Simulation summary

Pb2ZrSnO6 [P4/mmm] / DFT (PBEsol) / electron band mass 0.28 m_0